Simulation summary

crystal; symmetry; system; functional; remark; result; observed
BaAl2Te4; #125; (101) face, 10.5 Å thick film; DFT (r2SCAN); doubtful: the cells may differ in a second way, such as a distortion that only some of them made, so their differences needn't come from the stated change; CBM depth below vacuum 3.46 eV; -
W2MoVO8; #65; (010) face, 10.2 Å thick film; DFT (r2SCAN); doubtful; vacuum work function 4.72 eV; -
SrCuBiS3; P21/m; (010) surface, 7.9 Å film; DFT (r2SCAN); -; "mean NN distance 2.506 angstrom; slab thickness d between the centres of the outermost atoms 6.440 angstrom; closest atom–atom distance 2.252 angstrom"; -
ThNiAl; #189; (10-10) face, 6.0 Å thick film; DFT (r2SCAN); -; surface energy γ 1.60 J/m2; -
NbRh; #10; (001) face, 11.3 Å thick film; DFT-PBEsol; -; "mean NN distance 2.648 angstrom; slab thickness d between the centres of the outermost atoms 9.112 angstrom; closest atom–atom distance 2.626 angstrom"; -
TaMo3Ge4Si4; #6; -; OFR2; -; ΔE_f -0.27 eV/atom; -
silicon; -; point defect Re_Si, 1 in every 32 substituted; MN15-L; -; "computed largest E_g near the Fermi energy 0.320 eV; computed HOMO-LUMO energy gap ΔE_HL 0.000 eV"; undoped Si (cubic, Fd-3m): band gap 1.12 eV (298 K)
AuCuIn; #139; -; PET-MAD-S 1.6 (machine-learned potential); -; ΔE_f -0.13 eV/atom; -
ordered InSiTe2.5S0.5; -; 2D sheet; hybrid DFT (HSE06); doubtful; hole effective mass m_h* harmonically averaged over directions 0.243 mₑ; -
ordered In0.8Al0.2P0.8Sb0.2; #119; (100) face, 4.2 Å thick film; hybrid DFT (HSE06); -; CBM depth below vacuum 3.38 eV; -
RhCo; -; (110)-oriented slab, film thickness ~9 Å, {100}-oriented with respect to the parent cubic axes, Nb in place of the outermost Co; HISS; -; net magnetization 0.75 μ_B/atom; -
ordered Hf0.5Ti0.5VSe4; #12; 2D sheet, thickness of 2 layers; DFT (r2SCAN); -; net magnetization 0.20 μ_B/atom; -
Cs2ThH2S4; P-1; (110) surface, 13.1 Å film; r2SCAN+SOC; -; CBM depth below vacuum 1.91 eV; -
ordered Hf0.75Ti0.25RhSi; #6; -; DFT-PBEsol; -; B_0 204 GPa; -
MnPd4Al5; P4/mmm; -; SevenNet-0 (machine-learned potential); -; "polycrystalline shear modulus in the Voigt-Reuss-Hill approximation 30.97 GPa; Hill Young's modulus E_H 86.31 GPa; elastic tensor component C11 151.5 GPa; elastic tensor component C12 124.9 GPa; elastic tensor component C13 127.9 GPa; elastic tensor component C33 153.7 GPa"; -
YInSn; #156; (11-20) face, 6.9 Å thick film; DFT (r2SCAN); -; surface energy γ 0.74 J/m2; -
Ta2Fe3Ni; #166; point defect Sn_Ta, 1 in every 8 substituted; SevenNet-0 (machine-learned potential); -; substitution energy 1.16 eV; -
TaTi4C5; #87; (001) face, 6.5 Å thick film; hybrid DFT (HSE06); -; DOS within ~0.2 eV of E_F 0.140 states/eV per atom; -
Ga2AlAs2Sb; Pm; neutral Sb-on-As antisite (site 3 of 4), 24-atom cell; hybrid DFT (HSE06); -; "computed largest E_g near the Fermi energy 1.021 eV; computed HOMO-LUMO energy gap ΔE_HL 1.021 eV"; -
ordered In0.25Ga0.5Al0.25As; #38; -; DFT (r2SCAN); -; "length of lattice vector a 4.084 angstrom; lattice constant b 8.167 angstrom; unit cell dimension c 11.59 angstrom"; -
CsLiSeO4; #216; -; PBEsol+D3(BJ); -; computed band gap 4.28 eV; -
ScVFe2; #123; (110) face, 10.3 Å thick film; DFT-PBEsol; -; computed band gap 0.00 eV; -
Cd5ZnSTe5; P3m1; neutral S-on-Te antisite (site 2 of 5), 36-atom cell, from the pure elements; GAM; doubtful: it includes the strain energy of another functional's geometry; defect formation enthalpy ΔH_f -0.40 eV; -
Cd2ZnWO6; #14; (010) face, 11.0 Å thick film; DFT-PBEsol; -; surface energy γ 0.78 J/m2; -
Ba4PdAg3; Pmm2; Au substituting for Pd, 1 in 4; rev-vdW-DF2; -; DOS within ~0.4 eV of E_F 0.677 states/eV per atom; -
Sc2Zr2O7; #12; (110) face, 10.6 Å thick film; DFT-PBEsol; doubtful: the cells may differ in a second way, such as a distortion that only some of them made, so their differences needn't come from the stated change; computed minimum vertical band gap 3.973 eV; -
Ba2AuCu; #160; (11-20) face, 9.1 Å thick film; DFT-PBEsol; -; surface energy γ 0.57 J/m2; -
1T-vanadium disulfide; -; -; rVV10; -; "DOS within ~0.4 eV of E_F 0.622 states/eV per atom; DOS spin polarization near E_F 10.94 %; largest atomic spin magnetic moment 0.566 Bohr magnetons"; -
yttrium monocarbide; #12; point defect H_i^0, C-rich limit, 24-atom supercell; optB88-vdW; doubtful: it includes the strain energy of another functional's geometry; defect formation enthalpy ΔH_f -1.17 eV; -
Ca2Ir2GaSi; #99; point defect O_i^0, supercell of 24 atoms; HSE12+SOC; -; DOS within ~0.4 eV of E_F 0.288 states/eV per atom; -
SrPb2B3P3O15; #5; -; hybrid DFT (HSE06); -; "density 5.054 g/cm^3; mean NN distance 1.613 angstrom; length of lattice vector a 11.99 angstrom; lattice constant b 6.920 angstrom; unit cell dimension c 6.871 angstrom; β (conventional cell) 90.03 °"; -
orthorhombic perovskite strontium hafnate; #62; point defect K_Sr, 1 in every 8 substituted; rev-vdW-DF2; doubtful: it includes the strain energy of another functional's geometry; substitution energy 4.57 eV; -